First-principles data

[revPBE] D03 Fe3Ga [No. 225], FM spin arrangement: formation energy per atom = -0.08 eV/atom